DFT results

Calculations on Ca₂Pd₁₇ (#166) with r²SCAN yield a hyperbolic bandwidth of 0.00 eV and an average imaginary part of the interband relative permittivity (800–2500 nm) of 51.

Calculations on Y3Ir3Ga (Cmcm) with r²SCAN yield a hyperbolic bandwidth of 0.00 eV and an average imaginary part of the interband relative permittivity (800–2500 nm) of 38.

Calculations on La₄Sn₅Si₂ (#10) with r²SCAN yield a hyperbolic bandwidth of 0.00 eV and an average imaginary part of the interband relative permittivity (800–2500 nm) of 43.

With r²SCAN, we obtain for Ca3Au4In4 (Immm) a hyperbolic bandwidth of 0.00 eV and an average imaginary part of the interband relative permittivity (800–2500 nm) of 42.

Calculations on SnSbSe3 (R3m) with r²SCAN+rVV10 yield a hyperbolic bandwidth of 0.00 eV and an average imaginary part of the interband relative permittivity (800–2500 nm) of 13.

Calculations on Sc₂Pt₂In₃Al (#8) with r²SCAN yield a hyperbolic bandwidth of 0.00 eV and an average imaginary part of the interband relative permittivity (800–2500 nm) of 30.

With r²SCAN, we obtain for LaMg4Cu2 (Cmmm) a hyperbolic bandwidth of 0.00 eV and an average imaginary part of the interband relative permittivity (800–2500 nm) of 38.

With r²SCAN, we obtain for Mg₉In₂Sn (#123) a hyperbolic bandwidth of 0.00 eV and an average imaginary part of the interband relative permittivity (800–2500 nm) of 37.

Calculations on LaInSn₂ (#123) with r²SCAN yield a hyperbolic bandwidth of 0.00 eV and an average imaginary part of the interband relative permittivity (800–2500 nm) of 56.

Calculations on Pt2SbTe (R3m) with r²SCAN+rVV10 yield a hyperbolic bandwidth of 0.00 eV and an average imaginary part of the interband relative permittivity (800–2500 nm) of 40.

Calculations on Ti₅RhGa₆ (#71) with r²SCAN yield a hyperbolic bandwidth of 0.00 eV and an average imaginary part of the interband relative permittivity (800–2500 nm) of 41.

Calculations on HfZrCO (#160) with r²SCAN yield a hyperbolic bandwidth of 0.73 eV and an average imaginary part of the interband relative permittivity (800–2500 nm) of 22.

With r²SCAN, we obtain for YRhAl₁₁ (#12) a hyperbolic bandwidth of 0.00 eV and an average imaginary part of the interband relative permittivity (800–2500 nm) of 80.

With r²SCAN, we obtain for Ti4CSb2P (P-3m1) a hyperbolic bandwidth of 0.00 eV and an average imaginary part of the interband relative permittivity (800–2500 nm) of 37.

With r²SCAN, we obtain for Zr₄NS₅ (#12) a hyperbolic bandwidth of 0.67 eV and an average imaginary part of the interband relative permittivity (800–2500 nm) of 3.6.

With r²SCAN, we obtain for TaVMo₁₄ (#65) a hyperbolic bandwidth of 0.00 eV and an average imaginary part of the interband relative permittivity (800–2500 nm) of 28.

Calculations on ScInSn (#14) with r²SCAN yield a hyperbolic bandwidth of 0.00 eV and an average imaginary part of the interband relative permittivity (800–2500 nm) of 43.

Calculations on La6Se5 (C2/m) with r²SCAN+rVV10 yield a hyperbolic bandwidth of 0.00 eV and an average imaginary part of the interband relative permittivity (800–2500 nm) of 28.

With r²SCAN, we obtain for LaRh2Al2 (I4/mmm) a hyperbolic bandwidth of 0.00 eV and an average imaginary part of the interband relative permittivity (800–2500 nm) of 44.

Calculations on BaNi₂Zn₃ (#63) with r²SCAN yield a hyperbolic bandwidth of 0.00 eV and an average imaginary part of the interband relative permittivity (800–2500 nm) of 48.

With r²SCAN, we obtain for Zr₂Zn (#140) a hyperbolic bandwidth of 0.00 eV and an average imaginary part of the interband relative permittivity (800–2500 nm) of 54.

With r²SCAN, we obtain for Mg₆RhIr₂ (#164) a hyperbolic bandwidth of 0.00 eV and an average imaginary part of the interband relative permittivity (800–2500 nm) of 30.

Calculations on Ca₂Mg₅Zn₂Al (#127) with r²SCAN yield a hyperbolic bandwidth of 0.00 eV and an average imaginary part of the interband relative permittivity (800–2500 nm) of 56.

With r²SCAN, we obtain for Mg₃RhGa (#63) a hyperbolic bandwidth of 0.00 eV and an average imaginary part of the interband relative permittivity (800–2500 nm) of 34.

Calculations on YZrAu₂ (#38) with r²SCAN yield a hyperbolic bandwidth of 0.00 eV and an average imaginary part of the interband relative permittivity (800–2500 nm) of 39.

Calculations on SrAu2In2 (I4/mmm) with r²SCAN yield a hyperbolic bandwidth of 0.00 eV and an average imaginary part of the interband relative permittivity (800–2500 nm) of 24.

Calculations on Zr₂Ag₃Au₂ (#65) with r²SCAN yield a hyperbolic bandwidth of 0.00 eV and an average imaginary part of the interband relative permittivity (800–2500 nm) of 45.

Calculations on Hf₂PtCu (#11) with r²SCAN yield a hyperbolic bandwidth of 0.00 eV and an average imaginary part of the interband relative permittivity (800–2500 nm) of 38.

Calculations on ZrPt4Zn3 (Pmma) with r²SCAN yield a hyperbolic bandwidth of 0.00 eV and an average imaginary part of the interband relative permittivity (800–2500 nm) of 38.

Calculations on Pd₃Ge (#63) with r²SCAN yield a hyperbolic bandwidth of 0.00 eV and an average imaginary part of the interband relative permittivity (800–2500 nm) of 31.

Calculations on MgPd₂Zn₂ (#12) with r²SCAN yield a hyperbolic bandwidth of 0.00 eV and an average imaginary part of the interband relative permittivity (800–2500 nm) of 33.

Calculations on Mg2Pd3Zn4 (C2/m) with r²SCAN yield a hyperbolic bandwidth of 0.00 eV and an average imaginary part of the interband relative permittivity (800–2500 nm) of 36.